Computed values

HSE06 run on 4H-silicon carbide, complex formed by a N atom occupying a C lattice site and a C vacancy (N_C–V_C), h and k C sites, moment 0 μB for q = +1 and 1 μB for q = 0, metastable structure for q = 0 (remark: such barriers missed their lab check, and real ones can be far lower) finished: Marcus barrier for electron capture in charge state +1 = 0.03 eV, ΔEb for hole capture, q = 0 (classical, from potential energy curves along the configuration coordinate) = 1.58 eV, hole capture barrier from Marcus theory (initial charge state 0) = 0.95 eV
PBEsol on rescaled r²SCAN geometries run on titanium disilicide [Cmcm], C at an interstitial site (Cᵢ), CH₄/H₂ atmosphere at 1 bar per gas, in the absence of compound formation (remark: not checked against measurements) finished: log10 of the carbon solubility (atoms per host atom) at 100 °C = -40.9, log10 of the carbon solubility (atoms per host atom) at 400 °C = -20.6, log10 of the carbon solubility (atoms per host atom) at 800 °C = -10.9